First-principles data

r²SCAN shifted to the HSE06 gap predicts that Na₂HI in #129 has a direct-transition absorption onset at α = 1 × 10⁴ cm⁻¹ of 5.05 eV, a theoretical onset energy in excess of the band gap Eg of 0.08 eV, a direct-transition absorption onset at α = 10 × 10⁴ cm⁻¹ of 5.38 eV, a 589 nm absorption coefficient due to k-conserving transitions of 0.00 per μm and a η_max of an ideal 0.5 μm thick solar cell (direct transitions only) of 0.0 %.
r²SCAN+rVV10 predicts that C₂₆H₂₈O₂S₄ in #2 has a C 2p PDOS per atom integrated over occupied states of 2.8, a band center ε_2p − E_VBM of occupied C states of -5.59 eV, a H 1s PDOS per atom integrated over occupied states of 0.7, a band center ε_1s − E_VBM of occupied H states of -5.87 eV, an O 2p PDOS per atom integrated over occupied states of 4.5 and a band center ε_2p − E_VBM of occupied O states of -4.72 eV.
r2SCAN predicts that the 193Ir nuclear gamma resonance (NGR) spectrum of IrPt₄Zn₅ in #123 has a δ(Ir) relative to metallic Ir of -0.79 mm/s.
r2SCAN predicts that LiC₅H₃O₄N₂·H₂O in #1 has an Eg (r2SCAN, no SOC) of 3.25 eV.
r2SCAN gives BaNpTcO₆ in #149 an effective mass of electrons in the (001) plane of 8.7 m_0.
r²SCAN+U gives BaCu₂(TeO₃)₂Cl₂ in #4 a magnitude of the spin contribution to the copper magnetic moment in the presence of SOC of 0.69 Bohr magnetons.
r²SCAN shifted to the HSE06 gap gives Ta₂O₅ in #63 a n(0) of 2.01, an ε_inf of 4.03, a n(589 nm) of 2.05, a long-wavelength birefringence of 0.098, a Δn(589 nm) of 0.101 and an Abbe number of 33. Experiment gives Ta2O5 (phase not stated) a refractive index of 2.28 (at 400 nm) and an electronic permittivity of 4.84 (refractive index squared).
r²SCAN+rVV10 gives C18H12N6NiS4 in P-1 an elastic modulus c11 of 25.6 GPa, an elastic modulus c12 of 14.6 GPa, an elastic modulus c13 of 12.4 GPa, an elastic modulus c22 of 23.3 GPa, an elastic modulus c23 of 13.8 GPa and an elastic modulus c33 of 20.3 GPa.